| Crystal | Symmetry | System | Method | Remark | Result |
|---|---|---|---|---|---|
| elementary step HCOOH* ⟶ COOH* + H* on a Ru(0001) surface precovered with trimethylenemethane, C(CH2)3, at 2.9 nm⁻² | - | 1.02 nm² cell, tmm: trimethylenemethane | optB88-vdW//rev-vdW-DF2 | the same calculation in rev-vdW-DF2 missed its lab check on clean surfaces' barriers; the barrier may be far too high, as the top wasn't joined to the reactant; any barrier to entering the layer is left out; no saddle, as the path falls straight to the products | top of the proposed energy profile, with the gas-phase reactant as the zero of energy 0.12 eV |
| HfO2 | Pca21 | F on O's site next to Sc on Hf's site, charge -1, spin 1/2, on the O site with 3 Hf at a mean 2.10 Å, about C1 symmetry, nucleus: Hf with 7 O at 2.05 to 2.23 Å, 3.41 Å from the atom with the most spin | PBEsol on HSE06 geometries | hardly checked against measurements for such a metal; this charge is never the stable one; the electron may be partly the host's own; the orbital term is left out, and may be large; the isotropic part lacks core polarization | isotropic component of the ¹⁷⁷Hf hyperfine tensor 32.2 MHz; ¹⁷⁷Hf anisotropic hyperfine parameter b (A∥ = a + 2b) -1.07 MHz |
| reaction Ti(CH3CH(CH3)O)3(CH3C(CH3)O)* → Ti(CH3CH(CH3)O)3* + CH3C(CH3)O* on Si/Ti-terminated C54-TiSi2(131) (axes a < b < c) | - | - | r2SCAN+rVV10//rev-vdW-DF2 | the same calculation in rev-vdW-DF2 missed its lab check | E_a from the adsorbed reactant 0.82 eV |
| zincblende gallium(III) phosphide | - | Ag_Ga, spin magnetic moments of 1 and 0 μB in charge states -1 and -2, respectively | DD-r2SCAN | - | (2−/1−) charge transition level above the VBM 0.90 eV; (2−/1−) charge transition level below the CBM 1.46 eV |